Compound; Symmetry; Case; Functional; Maximum distance from P to its first-shell neighbors [Å]; Dilatation ΔV/V [%]
C20H20F6O4PS12; P-1; at 6 GPa; r2SCAN+D3(BJ); 1.620; -19.16